Sr$_3$Ca in P6$_3$/mmc, no. 194
functional: DFT (LDA)
mixing energy relative to Sr and Ca in the P63/mmc structure: 6.157 meV/atom